[DFT-HSE06] Mg2SBr2 in #166: calculated direct band gap = 5.23 eV, bandgap calculated with spin–orbit coupling (SOC) = 4.95 eV
[DFT-HSE06] BaPdPtO6 in #149: calculated direct band gap = 1.21 eV